With r2SCAN, we obtain for Cu2In7Sr3 (R-3m, #166) a width of the photon-energy range with hyperbolic dispersion of 0.00 eV and an avg. Im ε_inter for λ from 800 to 2500 nm of 42.